wurtzite AlN (space group P63mc), Li on Al's site next to S on N's site, charge +2, spin 3/2, about C3v symmetry, nucleus: N with 3 Al at 1.90 to 1.94 Å and 1 Li at 2.05 Å, with the most spin, mean of 3 alike by DD-PBE0 on HSE06 geometries (remark: the ground state is unsure) → ¹⁴N Fermi contact hyperfine constant 7.20 MHz, axial part b of the ¹⁴N hyperfine interaction (A∥ = a_iso + 2b) 11.9 MHz, ¹⁴N nuclear quadrupole coupling constant 5.44 MHz, site spin magnetisation (Voronoi-cell integration) 0.753 electrons
h-BN (space group P63/mmc), Al on B's site next to B on N's site, at the measured lattice, charge -1, spin 1/2, about Cs symmetry, nucleus: N with 2 B at 1.41 Å and 1 Al at 1.77 Å, 3.13 Å from the atom with the most spin, mean of 2 alike by DD-PBE0 on HSE06 geometries → ¹⁴N Fermi contact hyperfine constant 5.22 MHz, axial part b of the ¹⁴N hyperfine interaction (A∥ = a_iso + 2b) 0.97 MHz, ¹⁴N nuclear quadrupole coupling constant -1.91 MHz, site spin magnetisation (Voronoi-cell integration) 0.016 electrons